Simulation summary

amorphous Al$_{2}$O$_{3}$ surface bearing 7.2 OH groups per nm², reaction [C6H5N]H* + InCp → [C6H5N]In* + CpH (InCp = (cyclopentadienyl)indium) at a full inhibitor layer of aniline (bound by aniline + OH* → C6H6N* + H2O; 4.5 per nm²), in-plane cell area 1.11 nm², pressure of the gas 10 Pa; transition-state theory on HSE06-D3(BJ)//r2SCAN+rVV10 (remark: not checked against measurements; from a constrained structure, not a true saddle; one patch of a glass that a learned potential made; the slab has a lower form; with estimated vibrations); decadic logarithm of the rate coefficient in s⁻¹ for reaction out of the adsorbed state at 250 °C: -23.0
HfO$_{2}$ (amorphous, bare surface), reaction Ru(PhEt)(Et-chd) → Ru(PhEt)* + Et-chd (Ru(PhEt)(Et-chd) = (1-ethyl-1,4-cyclohexadiene)(ethylbenzene)ruthenium), in-plane cell area 1.19 nm², pressure of the gas 10 Pa; transition-state theory on ωB97M-V//r2SCAN+rVV10 (remark: not checked against measurements; one patch of a glass that a learned potential made); activation energy from the local Arrhenius slope for gaseous product desorption at 250 °C: 0.93 eV; base-10 logarithm of the product desorption rate constant in s⁻¹ at 250 °C: 7.9
amorphous MoO$_{3}$ with an OH density of 4.1 nm⁻², as a model of native Mo oxide, tetrakis(dimethylamido)hafnium adsorbed on a full inhibitor layer of bis(dimethylamino)dimethylsilane (bound by SiMe2(NMe2)2 + H* → SiC4H12N* + C2H7N; 2.0 per nm²), 1.46 nm² surface unit cell; transition-state theory on rev-vdW-DF2//r2SCAN+rVV10 (remark: not checked against measurements; one patch of a glass that a learned potential made; with estimated vibrations); Arrhenius E$_{a}$ for molecular desorption at 250 °C: 0.79 eV; log10 k$_{des}$ (k$_{des}$ in s⁻¹) for desorption of the intact molecule at 150 °C: 11.0; log10 k$_{des}$ (k$_{des}$ in s⁻¹) for desorption of the intact molecule at 250 °C: 12.8
pristine (100) surface of TiN, reaction Mo(cht)(CO)3 → C10H7MoO3* + H* (by C-H scission, on the surface's metal atoms; Mo(cht)(CO)3 = tricarbonyl(cycloheptatriene)molybdenum) at a full inhibitor layer of ethanol (bound by EtOH → C2H5O* + ½ H2; 6.7 per nm²), less one molecule per cell,, 1.78 nm² surface unit cell; r2SCAN+rVV10; Bader atomic charge of the Ti atom taking part in the reaction, at the transition state: 1.90 e; Bader atomic charge of the C atom taking part in the reaction, at the transition state: -0.01 e; Bader atomic charge of the H atom taking part in the reaction, at the transition state: -0.37 e
bare Cu(111), reaction [C2H3O2]* + Ru(PhEt)(Et-chd) → [C2H3O2]Ru(PhEt)* + Et-chd (Ru(PhEt)(Et-chd) = (1-ethyl-1,4-cyclohexadiene)(ethylbenzene)ruthenium) at a full inhibitor layer of acetic acid (bound by AcOH → C2H3O2* + ½ H2; 6.7 per nm²), less one molecule per cell,, 1.48 nm² cell; r2SCAN+rVV10 (remark: not checked against measurements); reaction energy from the separated reactants to the separated products: 1.60 eV
bare TaN(100), cubic phase, distorted, reaction [C5H4N]* + MoO2Cl2 → Cl* + [C5H4N]MoO2Cl* at a full inhibitor layer of pyridine (bound by pyridine → C5H4N* + ½ H2; 5.2 per nm²), 1.54 nm² surface unit cell; rev-vdW-DF2//r2SCAN+rVV10 (remark: not checked against measurements; the ideal slab's distortion is peculiar to this cell; the reference layer relaxed to a lower form); energy of the adsorbed products relative to the separated reactants: 2.08 eV
bare W(110), reaction [C6H5O3P]H* + MoCl5 → [C6H5O3P]MoCl4* + HCl at a full inhibitor layer of phenylphosphonic acid (bound by PhPO3H2 → PC6H6O3* + ½ H2; 2.0 per nm²), 1.48 nm² cell, gas at 10 Pa; transition-state theory on r2SCAN+rVV10 (remark: not checked against measurements; with estimated vibrations); log10 of the backward rate constant (s⁻¹) at 400 °C: 11.9; log10 of the fraction of impinging molecules that react at 400 °C: 0.0
Ru(0001), with a full layer of H in fcc hollows, reaction Ru(tmm)(CO)3 → Ru(CO)3* + tmm* (Ru(tmm)(CO)3 = tricarbonyl(trimethylenemethane)ruthenium), 1.01 nm² cell, gas at 10 Pa; transition-state theory on rev-vdW-DF2//r2SCAN+rVV10 (remark: this method missed its lab check on sticking probabilities; another reaction may be faster; the product can fall back, so it assumes a further step that takes 1 s; the saddle may be that of another motion; with estimated vibrations); base-10 logarithm of the per-site net rate in s⁻¹ at 150 °C, assuming no competing reactions: -22.0; base-10 logarithm of the per-site net rate in s⁻¹ at 250 °C, assuming no competing reactions: -20.5; base-10 logarithm of the per-site net rate in s⁻¹ at 350 °C, assuming no competing reactions: -19.4; base-10 logarithm of the per-site net rate in s⁻¹ at 450 °C, assuming no competing reactions: -18.6
model of the native oxide film on cobalt, wurtzite CoO(0001) with bridging OH at a surface density of 5.7 nm⁻², reaction Mo(C6H6)2 → Mo(C6H6)* + C6H6, 1.40 nm² surface unit cell; r2SCAN+rVV10 (remark: this method missed its lab check on barriers; a lower path may exist; a structure isn't fully relaxed); energy of the transition state with respect to the separated reactants: 0.16 eV
bare C54-TiSi2(001), reaction C4H10O3P* + H2 → BuPO3H2 + H* at a full inhibitor layer of butylphosphonic acid (bound by BuPO3H2 → PC4H10O3* + H*; 3.8 per nm²), 1.57 nm² cell, gas at 10 Pa; transition-state theory on rev-vdW-DF2//r2SCAN+rVV10 (remark: r2SCAN+rVV10 missed its lab check on layers' densities and losses; a higher saddle may lie on the way; may be too slow, as its settled product isn't used; the slab has a lower form); Arrhenius activation energy E$_{a}$ with the adsorbed state as initial state, T = 250 °C: 0.75 eV; decadic logarithm of the rate coefficient in s⁻¹ for reaction out of the adsorbed state at 250 °C: 4.7; log10 of the backward rate constant (s⁻¹) at 250 °C: 12.1; log10 of the fraction of impinging molecules that react at 250 °C: -28.9
Cu$_{2}$O(100) with bridging OH at an areal density of 5.6/nm², standing in for copper's native oxide, reaction O-[C6H11]* + Ru(EtCp)2 → O-Ru(EtCp)* + [C6H11]EtCp (Ru(EtCp)2 = bis(ethylcyclopentadienyl)ruthenium) at a full inhibitor layer of 3-hexyne (bound by hexyne + H* → C6H11*; 2.8 per nm²), in-plane cell area 1.43 nm², pressure of the gas 10 Pa; transition-state theory on HSE06-D3(BJ)//r2SCAN+rVV10 (remark: not checked against measurements; from a constrained structure, not a true saddle; the final products' energy is unknown; with estimated vibrations); base-10 logarithm of the per-site net rate in s⁻¹ at 150 °C, assuming no competing reactions: -60.1; base-10 logarithm of the per-site net rate in s⁻¹ at 250 °C, assuming no competing reactions: -48.7; base-10 logarithm of the per-site net rate in s⁻¹ at 350 °C, assuming no competing reactions: -40.9
amorphous SiO$_{2}$ surface bearing 4.1 OH groups per nm², reaction [C6H5O]* + HfCl4 → Cl* + [C6H5O]HfCl3 at a full inhibitor layer of phenol (bound by phenol + OH* → C6H5O* + H2O; 4.1 per nm²), 1.45 nm² surface unit cell; HSE06-D3(BJ)//r2SCAN+rVV10 (remark: not checked against measurements; one patch of a glass that a learned potential made; the slab has a lower form); energy of the transition state with respect to the separated reactants: 1.84 eV; reaction barrier from the adsorbed state: 2.53 eV; energy of the adsorbed products relative to the separated reactants: -0.01 eV; reaction energy from the separated reactants to the separated products: 0.72 eV
Si(110) at 1 ML H coverage (one H on every top-layer Si), reaction Si-H* + Si3H8 → Si-SiH2(SiH3)* + SiH4, 1.25 nm² surface unit cell; rev-vdW-DF2//r2SCAN+rVV10 (remark: not checked against measurements); energy of the adsorbed products relative to the separated reactants: -0.46 eV; reaction energy from the separated reactants to the separated products: -0.27 eV; reaction energy for desorption of the gaseous product: 0.19 eV
clean Ir(111) surface, reaction HfCp(NMe2)3 → Hf(NMe2)3* + C5H5* (HfCp(NMe2)3 = (cyclopentadienyl)tris(dimethylamido)hafnium), 1.02 nm² surface unit cell; RPBE//r2SCAN+rVV10 (remark: r2SCAN+rVV10 missed its lab check on barriers; crowded by its periodic images); energy of the transition state with respect to the separated reactants: 1.73 eV
hydroxylated rutile SnO$_{2}$(110) with terminal and bridging OH at 4.7 and 4.7 per nm² respectively, tetrakis(dimethylamido)hafnium adsorbed, 1.29 nm² surface unit cell; r2SCAN+rVV10 (remark: a lower, reacted state exists; an electron probably moves on adsorption; sensitive to the slab's thickness); minimum interatomic distance between Hf of the adsorbed molecule and O of the substrate surface: 2.24 Å; minimum interatomic distance between N of the adsorbed molecule and H of the substrate surface: 2.00 Å; maximum Hf-N bond strain in the molecule on adsorption: 6 %; adsorbate net charge from Bader analysis: 0.65 e
bare Mo(110), dicarbonyl(methylcyclopentadienyl)(nitrosyl)molybdenum adsorbed on a full inhibitor layer of aniline (bound by aniline → C6H6N* + ½ H2; 2.6 per nm²), less one molecule per cell,, 1.54 nm² cell; optB88-vdW//r2SCAN+rVV10 (remark: not checked against measurements; the adsorbed molecule has taken so much charge that it has all but reacted); adsorption energy for molecular (undissociated) adsorption, negative if favorable: -5.60 eV